Calculated properties

crystal; symmetry; method; remark; result
cubic CoFe₇N₂; Fm3̄m, no. 225; DFT (r2SCAN); -; "iron 3d occupation number per atom 6.6; E_F-referenced center of mass of the occupied Fe 3d partial DOS -3.11 eV; cobalt 3d occupation number per atom 7.7; E_F-referenced center of mass of the occupied Co 3d partial DOS -2.76 eV; nitrogen 2p occupation number per atom 4.4; E_F-referenced center of mass of the occupied N 2p partial DOS -6.98 eV"
Zr2Ti4Co3N3; C2/c; DFT (r2SCAN); -; "first-neighbor distance r(Ti–N) 2.05 angstrom; first-neighbor distance r(Zr–N) 2.32 angstrom; first-neighbor distance r(Ti–Co) 2.54 angstrom"
tetragonal AuLa₂Pt₃Sn₄; P4̄m2, no. 115; DFT (r2SCAN); -; D_calc 11.1 g/cm3
orthorhombic AgCaIn₆; Cmmm, no. 65; DFT (r2SCAN); metallic, and in good metals electrons carry most of the heat; "Pugh's ratio B/G 6.56; longitudinal elastic wave velocity (v_l) 2.77 km/s; shear-wave speed c_s 0.99 km/s; Debye sound velocity v_D 1.12 km/s; Debye temp. 114 K; minimum phonon thermal conductivity 0.31 W/(m K)"